- HF-induced Ge-H cleavage in GeH(GeH3)(OH)-H (Ge cluster model, aqueous), explicit solvation by 3 extra waters, 1 molar etchant, direct channel, not via an adduct: ωB97M-V/SMD//B3LYP-D4 (remark: this method missed its lab check) free energy of the pre-reaction complex with respect to the isolated reactants at 25 °C 19.3 kJ/mol, Gibbs energy of activation Δ‡G from separated reactants (germanium–fluorine bond formation, germanium–hydrogen bond cleavage and 4 hydrogen transfers, T = 25 °C) 124.6 kJ/mol, product-complex free energy at 25 °C, referenced to the free reactants -14.1 kJ/mol
- amorphous gallium zinc oxide with an atomic Ga:Zn ratio of 1:1, O atom (bonded to 2 Ga and 2 Zn at 1.87 to 2.26 Å), defect-free, melt-quenched sample 2: r²SCAN with semicore states (remark: such values missed their lab check; a learned potential made the glass) ¹⁷O quadrupolar coupling constant C_Q -4.04 MHz
- wurtzite GaN (space group P63mc), Zn on Ga's site next to interstitial H, charge 0, atom: Zn with 1 H at 1.81 Å and 3 N at 1.94 Å, part of the defect: r²SCAN ΔSCF (remark: such values missed their lab check, which had only other elements) Zn 2p XPS chemical shift vs. Zn on the Ga site (q = -1) 1.38 eV, initial-state component of the Zn 2p XPS chemical shift, referenced to zinc substituting for gallium in the -1 charge state 1.58 eV, final-state relaxation contribution to the Zn 2p BE shift (reference: Zn on the Ga sublattice at charge -1) -0.20 eV
- amorphous In-Ga-Zn oxide (In:Ga:Zn = 1:1:2), O atom (bonded to 4 Zn at 1.97 to 2.03 Å), defect-free, quenched sample 3: r²SCAN with semicore states (remark: such values missed their lab check; a learned potential made the glass; the sign means little, as η is near 1) ¹⁷O quadrupolar coupling constant C_Q -2.41 MHz
- [Mn(NO3)(OH)(H2O)4](aq), octahedral, sextet, ligand bound by 1 O; ligand, in any protonation state: nitrate: ωB97M-V/SMD//B3LYP-D4 with no outer waters IAO-derived charge on the manganese atom 1.43 e, IAO charge on the NO3 ligand -0.86 e, hydroxo ligand charge q(OH) from IAO population analysis -0.80 e, average H2O ligand charge (IAO) 0.06 e, net atomic charge of the most positive H from IAO population analysis 0.431 e, Mn atomic spin density 4.79
- P21/c HfO2 with 3.12% of the cations replaced by Y and 3.12% by Ta, zero pressure, one Hf30YTaO64 SQS: HSE06 (remark: not checked against measurements) computed band gap Eg (counting any defect levels) 5.25 eV
- Mo substituting for Ta in amorphous Ru37Ta37N26, averaged over sites: PBEsol on r²SCAN geometries (remark: not checked against measurements; a learned potential made the glass; only 2 sites gave a value) substitution energy with bulk Mo and bulk Ta as reference states 1.08 eV
- AlMe2Cl adsorbed on bare Cu(100), coverage 0.99 per nm², intact: r²SCAN+rVV10 (remark: this method missed its lab check; counts from the monomer, though the vapour can be largely dimers) adsorption energy (negative if bound) -1.54 eV
- clean (0001) face of Al2O3 in the alpha phase, surface Al atom (bonded to 3 O, and to N of the adsorbate; 0.3 Å above the adsorbate-free surface's top heavy atom) beside intact adsorbed SiH2(NHtBu)2, adsorbate coverage of 0.73 per nm²: PBEsol ΔSCF on r²SCAN+rVV10 geometries (remark: its lab check passed, but had no case like this; partly dissociated, with a bond stretched by over 18%; its calibration, in a metal, may not carry over; a bond of the surface opens) Al 2p3/2 XPS peak position on a binding-energy scale zeroed at the adsorbate-free surface's vacuum level and calibrated with one measured line 77.77 eV
- Rh(211) with adsorbed SiH: rev-vdW-DF2 net atoms-in-molecules (AIM) charge of the adsorbate 0.65 e, adsorption-induced work function change at a coverage of one adsorbate per 1.07 nm² -0.01 eV, harmonic ν_max of the adsorbate 2058 1/cm
- wurtzite ZnO containing 50 at.% magnesium relative to total cations, uniform switching path through layered-hexagonal, (0001) film, ε_biax = -1%, one quasirandom Zn24Mg24O48 cell: r²SCAN spontaneous polarization Ps (half the switched charge along c) 85.0 μC cm⁻²
- pair of neutral Zn and Ge atoms in vacuum, lowest of the calculated electronic states: scalar-relativistic r²SCAN HOMO energy at 1.2 Å -5.67 eV, HOMO energy at 1.3 Å -5.81 eV, HOMO energy at 1.4 Å -5.93 eV, HOMO energy at 1.5 Å -5.73 eV, HOMO energy at 1.6 Å -5.55 eV, HOMO energy at 1.8 Å -5.25 eV
- m-ZrO2, Mg_Zr, net charge -2 e: r²SCAN (remark: such values missed their lab check) initial-state O 1s core-level shift ΔEB with respect to the perfect crystal for the atom at 2.0 Å from the defect centre -0.83 eV, initial-state ΔEB(O 1s), defective minus perfect crystal, for a single atom 2.1 Å from the defect centre (lower signed value of 2 site types there) -0.86 eV, initial-state chemical shift of the oxygen 1s binding energy, referenced to the perfect lattice, for the atom with the higher value of 2 distinct kinds lying 2.1 Å from the centre of the defect -0.77 eV, initial-state ΔEB(O 1s), defective minus perfect crystal, for a single atom 2.2 Å from the defect centre (lower signed value of 2 site types there) -0.81 eV, initial-state chemical shift of the oxygen 1s binding energy, referenced to the perfect lattice, for the atom with the higher value of 2 distinct kinds lying 2.2 Å from the centre of the defect -0.75 eV, initial-state O 1s core-level shift ΔEB with respect to the perfect crystal for the atom at 2.3 Å from the defect centre -0.60 eV
- amorphous indium gallium oxide with an atomic In:Ga ratio of 1:1, O atom (bonded to 2 In and 1 Ga; 2.81 Å from the defect) at an O vacancy holding two H (charge 0; as two H on metals; the missing O was bonded to 1 In and 2 Ga; nearest metals Ga at 1.8 Å, In at 2.1 Å, Ga at 2.9 Å, Ga at 3.0 Å and Ga at 3.3 Å): r²SCAN (remark: not checked against measurements; a learned potential made the glass; includes a lasting rearrangement of the glass; with the core hole its sign may differ) initial-state contribution to the O 1s binding energy shift from the average over O atoms in the defect-free film -0.12 eV, initial-state oxygen 1s core-electron binding energy minus that of the same atom without the defect 0.29 eV
- β-Si3N4 (space group P63/m), P on Si's site next to Ti on Si's site, charge 0, C1 symmetry, atom: the defect's P, with 4 N as neighbours: r²SCAN Einstein wavenumber ν̃_E in the stiffest direction with the remaining atoms held fixed 707 1/cm, middle principal Einstein frequency of the atom with the rest of the lattice held fixed 629 1/cm, Einstein-oscillator wavenumber ν̃_E for one atom vibrating along its axis of smallest force constant in an otherwise rigid lattice 588 1/cm
- the reaction cyclo[CH2CH2CHCHCH]* → CpH* + H* on N-terminated ε-TaN(10-11): harmonic transition-state theory on rev-vdW-DF2 (remark: this method missed its lab check on barriers; the barrier may be too low, as DFT didn't follow the whole path) log10(kf/s⁻¹) at 200 °C 5.6, log10(kf/s⁻¹) at 300 °C 7.0, log10(kf/s⁻¹) at 400 °C 8.0, log10 of the reverse rate constant in s⁻¹ at 300 °C, per site at unit coverages -0.8
- cleavage of hydrogen from surface-bound CH3N(CH3)CH2CH2NCH3, with CH3N(CH3)CH2CHNCH3 and H both staying adsorbed, on CoSi2(111) terminated by silicon: harmonic transition-state theory on RPBE//rev-vdW-DF2 log10(kf/s⁻¹) at 200 °C 4.4, log10(kf/s⁻¹) at 300 °C 6.0, log10(kf/s⁻¹) at 400 °C 7.2, log10 of the reverse rate constant in s⁻¹ at 300 °C, per site at unit coverages 6.0
- O_i defect in amorphous In-Ga-Zn oxide, cation ratio In:Ga:Zn = 1:2:1, settles as a peroxide anion when the defect charge is 0, O coordination 1.97 Å (Ga) and 2.06 Å (Zn), partner O coordination 2.15 and 2.16 Å (both In): HSE06 (remark: a learned potential made the glass; not checked against measurements, and a related check on crystals missed; a single hole may be bound too weakly; one site in one model) Ec − ε(0/-) 0.10 eV, Ec − ε(-/2-) 1.53 eV, ε(0/-) − Ev 2.64 eV, ε(-/2-) − Ev 1.21 eV
- TiN(111) terminated by a full O overlayer where the next N plane would sit, with one H per three O, MoO2Cl2 adsorbed on a full inhibitor layer of trimethoxy(propyl)silane (bound by Si(nPr)(OMe)3 + H* → SiC5H13O2* + CH4O; 1.8 per nm²), simulation cell cross-section 1.62 nm²: transition-state theory on rev-vdW-DF2//r²SCAN+rVV10 (remark: not checked against measurements; the adsorbed precursor is ionized, so this holds only at about one per cell; with estimated vibrations) Arrhenius activation energy for molecular desorption (400 °C) 0.51 eV, log10 of the first-order rate constant for molecular desorption in s⁻¹ at 250 °C 11.4, log10 of the first-order rate constant for molecular desorption in s⁻¹ at 400 °C 12.6
- NbP (space group I41md, No. 109): RPBE on rescaled r²SCAN geometries bulk DOS at the Fermi level 0.0509 states/(eV atom)
- H-covered Si(110) with one adatom bound to each topmost Si, etch step (*Si)(*SiH)2SiF + HCl(g) → (*Si)(*SiH)SiClF + *SiH2 (HCl breaking the Si-Si chain bond), supercell cross-section 1.25 nm²: RPBE//r²SCAN+rVV10 (remark: not checked against measurements) reactant adsorption energy (negative if bound) -0.01 eV, relative energy of the product (separated reactants = 0) 0.80 eV
- In atom inserted into amorphous Ti42C17N41, largest-void insertion with ionic relaxation, mean of the per-site values: r²SCAN (remark: not checked against measurements; a learned potential made the glass) dissolution energy relative to bulk In 1.32 eV
- an O vacancy in amorphous Ga-Zn oxide (Ga:Zn = 2:1), mean over samples: HISS + transition-state theory with r²SCAN prefactors (remark: a learned potential made the glass; not checked against measurements) log10 D (cm²/s) at 100 °C, EF at the CBM, with trapping in charge state 0 -41.0, log10 D (cm²/s) at 200 °C, EF at the CBM, with trapping in charge state 0 -32.5, log10 D (cm²/s) at 300 °C, EF at the CBM, with trapping in charge state 0 -27.0, log10 D (cm²/s) at 400 °C, EF at the CBM, with trapping in charge state 0 -23.1
- Ru at the Pd site of monolayer PdSe2 in the pentagonal phase (free-standing): r²SCAN+rVV10 lowest-energy charge state for a mid-gap Fermi level 0.00 e